Simulation summary

At the r²SCAN level, Ga₄SnS₄ (Pa3̄, No. 205) shows a net magnetization of 0.00 μB/atom.
According to r2SCAN+rVV10, ZrTi₆Sn₄ (R3̄m, No. 166) has an elongation of the Wulff polyhedron of 1.01, a flatness of the minimum-surface-energy crystal shape of 1, a proportion of the equilibrium particle surface occupied by the dominant facet type of 22 %, a Wulff-averaged surface energy of 1.71 J m⁻², an E_form (5 nm NP) of -0.219 eV/atom and a Wadell sphericity of the Wulff polyhedron of 0.95.
At the r²SCAN level, the (21-30) surface of IrAl3 (P63/mmc) shows a γ_surf of 1.38 J m⁻².
At the r2SCAN+rVV10, with faces that a learned potential relaxed and DFT didn't level, Ca₂Bi₂Se₅ (Pnma, No. 62) shows an E_f (5 nm NP, from slabs relaxed by MLIP, not DFT) of -1.110 eV/atom.
According to r2SCAN+rVV10, the (111) surface of Ag2TeS3 (Cc) has a γ_surf of 0.46 J m⁻².
At the r²SCAN level, a (101̄2) slab of SrRu₂O₆ (P3̄1m, No. 162) shows a γ_surf of 0.94 J m⁻².
At the an estimate of Ce³⁺'s light (r2SCAN+U ΔSCF and a learned potential's force constants) level, CsGdMgS₃ (Cmcm, No. 63) shows a Ce(III) luminescence Stokes shift (est.) of 0.15 eV and an estimated bandwidth of each component of the Ce³⁺ emission doublet at room temperature of 154 meV.
According to r²SCAN, a (203) slab of Zr₆Co₂N (C2/m, No. 12) has a γ_surf of 1.86 J m⁻².
At the the study of a defect (r2SCAN+rVV10, against HSE06's band edges) level, interstitial lithium in Ag₂HgSiTe₂Se₂ (C2, No. 5) shows a defect formation energy E_f (EF at midgap, most favorable chemical potentials) of 0.42 eV and a formation energy of the interstitial with the Fermi level at midgap, referenced to the pure element of -1.49 eV.
According to r²SCAN, RbPt₅Ge₂ (Immm, No. 71) has a calculated band gap Eg of 0.00 eV.
According to r2SCAN+rVV10, Ag₃TaS₄ (P4̄3m, No. 215) has a bulk modulus B0 of 26 GPa.
At the r2SCAN+rVV10 level, SrLaO2(O2) (Amm2) shows an E_form of -2.51 eV/atom.
According to r²SCAN, a (114) slab of TmCu₂Si₂ (I4/mmm, No. 139) has a γ_surf of 1.66 J m⁻².
According to r²SCAN, a (101̄0) slab of ZnMoN₂ (P6₃mc, No. 186) has a γ_surf of 2.60 J m⁻².
At the r²SCAN level, Ca2CuZn2P3 (P63/mmc) shows a lowest antisite pair formation energy of 0.47 eV.
According to r2SCAN+U, perovskite SmTiO₃ (remark: 4f moments left out) has a net magnetization of 0.20 μB/atom.
According to r²SCAN, a (101) slab of ZrMoN₂ (Pnma, No. 62) has a work function Φ of 3.51 eV.
According to r²SCAN, Hf₄CoGe (P4/mcc, No. 124) (remark: the magnetic order is undecided) has a largest atomic magnetic moment of 0.11 μB, a magnetization of 0.01 T, an absolute spin polarisation at the Fermi level of 3 % and an energy advantage of parallel spin alignment over the best alternative arrangement of 1 meV per magnetic atom.
According to r²SCAN, the (10-10) surface of Nb2CAs MAX phase (P63/mmc) has a work function Φ of 4.30 eV.
At the r²SCAN level, a (010) slab of BaPd₄P₂ (Cmmm, No. 65) (remark: on (010), S next to Ba, H to Ba and Pd) shows an Ea(H₂S* dissociation, r2SCAN) of 0.23 eV and a r2SCAN saddle-point energy for H₂S dissociation of -0.381 eV.
According to r²SCAN, Hf₂SiC (P6₃/mmc, No. 194) has a mass per unit volume of 10.67 g/cm³, a decomposition energy (negative if stable) of 126 meV atom⁻¹, a cohesive energy Ec of 7.10 eV/atom and a DOS at the Fermi level of 0.34 per eV per atom.
According to r²SCAN, a (210) slab of HfTe₄ (P4/mcc, No. 124) has a γ_surf of 0.24 J m⁻².
At the r²SCAN level, a (211) slab of CsCl-type CaCd shows a work function Φ of 3.05 eV.
According to r2SCAN+U, Ni7SnTa16O48 (C2/m) has a mass per unit volume of 8.49 g/cm³.
According to HSE06, GdCuO₂ (R3̄m, No. 166) has a HSE06 bulk modulus of 120 GPa, a HSE06 shear modulus G of 36 GPa and a Young's modulus calculated with HSE06 of 97 GPa.
At the r²SCAN level, BaMg₃Ga₂ (C2/m, No. 12) shows a cell volume per atom of 25.6 Å^3/atom.
At the r²SCAN level, the (10-10) surface of LaCu5Sn (P63/mmc) shows a work function Φ of 4.12 eV.
At the r2SCAN+rVV10 level, SrRhSb (P2₁/c, No. 14) shows a mass per unit volume of 6.75 g/cm³, a decomposition energy (negative if stable) of 4 meV atom⁻¹, a cohesive energy Ec of 4.38 eV/atom and a DOS at the Fermi level of 0.25 per eV per atom.
According to r²SCAN, B2 ScRh has a bulk modulus B0 of 151 GPa.
At the r²SCAN level, TiMoB₂ (Amm2, No. 38) shows a cell volume per atom of 10.3 Å^3/atom.
At the RPA, on RPBE's structures level, a (101) slab of NiCd (P4/mmm, No. 123) (sites: 2) shows an E_ads^RPA(CO) of -1.31 eV.
At the r²SCAN level, a (101̄3) slab of Ti₃C₂ (P3̄m1, No. 164) shows a γ_surf of 2.05 J m⁻².